Calculated properties

compound  space group  case  theory  remark  result
α-quartz SiO₂  P3₂21  oxygen interstitial paired with phosphorus incorporated on the silicon sublattice, net spin 0 μB at charge +1 and 1 μB at charge 0, in a metastable form at charge 0  HSE06  -  transition level ε(0/1+) measured from the VBM 2.79 eV; transition level ε(0/1+) measured down from the CBM 5.03 eV
substitutional defect Nb_Te in an unsupported 2H-MoTe₂ sheet one monolayer thick  -  -  r2SCAN+rVV10  such values missed their lab check  transition level ε(0/1+) measured from the VBM 0.49 eV; transition level ε(0/1+) measured down from the CBM 0.68 eV; (+1/0) charge transition level relative to the vacuum level -4.59 eV; transition level ε(1-/0) measured from the VBM 0.94 eV; transition level ε(1-/0) measured down from the CBM 0.23 eV; (0/-1) charge transition level relative to the vacuum level -4.13 eV
wurtzite AlN  P6₃mc  zirconium incorporated on the aluminum sublattice paired with sulfur incorporated on the nitrogen sublattice, in its lowest form at each charge  DD-r2SCAN  not checked against measurements  transition level ε(1-/0) measured from the VBM 6.21 eV; dε(0/-1)/dP, referenced to the VBM 7 meV/GPa; pressure dependence of the (0/-1) level depth below EC, d(EC − ET)/dP 37 meV/GPa
cubic GaAs  -  zinc incorporated on the gallium sublattice paired with antisite gallium on the arsenic sublattice, in its lowest form at each charge  HSE06  -  transition level ε(1-/0) measured from the VBM 0.34 eV; dε(0/-1)/dP, referenced to the VBM -5 meV/GPa; pressure dependence of the (0/-1) level depth below EC, d(EC − ET)/dP 122 meV/GPa
antimonselite (Sb₂Se₃)  -  interstitial tungsten  r2SCAN+rVV10 with HSE06 band edges  a lower state may be missing; the guest may have taken a host atom's site; spin-orbit coupling matters here, and is left out; less sure for a partly filled d or f shell  transition level ε(0/2+) measured from the VBM 0.93 eV; transition level ε(0/2+) measured down from the CBM 0.48 eV
tetragonal InAlP₂  P4̄m2  tantalum incorporated on the aluminum sublattice  HSE06  spin-orbit coupling matters here, and is left out; less sure for a partly filled d or f shell; a charge may not be stable  transition level ε(1-/0) measured from the VBM 2.19 eV; transition level ε(1-/0) measured down from the CBM 0.07 eV
cubic In₂O₃  -  interstitial hydrogen paired with nitrogen incorporated on the oxygen sublattice, net spin 0 μB at charge +2 and 1 μB at charge +1, in a metastable form at charge +2  HISS  one charge is never the lowest (negative U); this method missed its lab check  transition level ε(1+/2+) measured from the VBM 1.53 eV; transition level ε(1+/2+) measured down from the CBM 2.02 eV
Si-I  -  indium on a lattice site paired with aluminum on a lattice site, net spin 0 μB at charge 0 and 1 μB at charge -1  HSE06  -  transition level ε(1-/0) measured from the VBM 0.64 eV; transition level ε(1-/0) measured down from the CBM 0.50 eV
B-Ta₂O₅  -  palladium incorporated on the tantalum sublattice  r2SCAN with HSE06 band edges  less sure for a partly filled d or f shell; the host's gap is unsure  transition level ε(0/1+) measured from the VBM 0.91 eV; transition level ε(0/1+) measured down from the CBM 3.83 eV; transition level ε(1-/0) measured from the VBM 1.30 eV; transition level ε(1-/0) measured down from the CBM 3.44 eV; transition level ε(2-/1-) measured from the VBM 2.71 eV; transition level ε(2-/1-) measured down from the CBM 2.03 eV
cubic BAs  -  manganese incorporated on the boron sublattice, net spin 4 μB at charge 0 and 5 μB at charge -1  DD-r2SCAN  -  transition level ε(1-/0) measured from the VBM 0.55 eV; transition level ε(1-/0) measured down from the CBM 1.33 eV
Cr interstitial in hydrogenated amorphous silicon carbonitride (a-SiCN:H, 39 at.% H)  -  mean over cells' lowest sites  PBEsol on r2SCAN geometries  not checked against measurements; the glass is a bond-switching model  transition level ε(1+/2+) measured from the VBM 0.98 eV; transition level ε(0/1+) measured from the VBM 1.28 eV
triclinic Ge₄SeS₃  P1̄  antimony incorporated on the sulfur sublattice, an ordered alloy, on the 2i site with 3 Ge neighbours at a mean 2.44 Å  DD-RSH-CAM  may be too deep; a charge may not be stable; this method missed its lab check  transition level ε(0/1+) measured from the VBM 0.24 eV; transition level ε(0/1+) measured down from the CBM 1.33 eV; transition level ε(1-/0) measured from the VBM 0.45 eV; transition level ε(1-/0) measured down from the CBM 1.12 eV
tetragonal ZrO₂  -  cobalt incorporated on the zirconium sublattice  r2SCAN with HSE06 band edges  less sure for a partly filled d or f shell; the host's gap may be too narrow; this method missed its lab check  transition level ε(4+/6+) measured from the VBM 1.10 eV; transition level ε(4+/6+) measured down from the CBM 4.61 eV; transition level ε(3+/4+) measured from the VBM 1.27 eV; transition level ε(3+/4+) measured down from the CBM 4.44 eV; transition level ε(0/3+) measured from the VBM 1.44 eV; transition level ε(0/3+) measured down from the CBM 4.27 eV
luzonite Ga₃AlAs₄  -  titanium incorporated on the gallium sublattice, an ordered alloy  G0W0 from r2SCAN + r2SCAN relaxation energies  less sure for a partly filled d or f shell; not converged with the cell's size; not checked against measurements  transition level ε(0/1+) measured from the VBM 0.87 eV
BN  F-43m  C on B's site next to S on N's site, in its lowest form at each charge  DD-r2SCAN  the pair may not be bound; not checked against measurements  transition level ε(1+/2+) measured from the VBM 4.45 eV; dε(+2/+1)/dP, referenced to the VBM 7 meV/GPa; pressure dependence of the (+2/+1) level depth below EC, d(EC − ET)/dP -3 meV/GPa
monoclinic HfO₂  P2₁/c  interstitial hydrogen paired with sulfur incorporated on the oxygen sublattice, on the O site with 3 Hf neighbours at a mean 2.08 Å, net spin 1 μB at charge 0 and 0 μB at charge -1  DD-r2SCAN  one charge is never the lowest (negative U)  transition level ε(1-/0) measured from the VBM 3.25 eV; transition level ε(1-/0) measured down from the CBM 3.33 eV